BrIO2Sb2 (P4mm), 2D form, 2 layers by RPBE+D3 → electron effective mass m* 0.22 mₑ
CaCdO8S2 (Amm2) by DFT (PBEsol) → electron effective mass m* 0.52 mₑ
3R-MoS2 (R3m) by PBE+D3(BJ) → electron effective mass m* 0.61 mₑ; vs measured: MoS2 (P63/mmc): electron mass = 0.85 m_e (approximate, electron-doped surface layer, density of order 1e13 cm-2, ARPES)
Al2InN6Sc3 (Pmm2) by DFT (PBEsol) → electron effective mass m* 0.41 mₑ
Ba2Hf4O12PbSn (Pmm2) by revPBE → electron effective mass m* 1.02 mₑ
CNNaO (Cm) by SCAN → electron effective mass m* 0.64 mₑ
KNa2Nb2O9Ta (Pm) by DFT (PBEsol) → electron effective mass m* 0.43 mₑ
GeSi3Sn2 (Imm2) by DFT (r2SCAN) → electron effective mass m* 0.27 mₑ
GeO8Si2Sn (Imm2) by DFT (PBEsol) → electron effective mass m* 0.30 mₑ
beta-gallium monoselenide (P6_3/mmc), 2D form, 3 layers by GLLB-SC → electron effective mass m* 0.15 mₑ
SSeSn (P3m1), 2D form, 3 layers by DFT-LDA → electron effective mass m* 0.36 mₑ
InGaSSe (R3m), sheet, 2 layers by PBE+D3 → electron effective mass m* 0.16 mₑ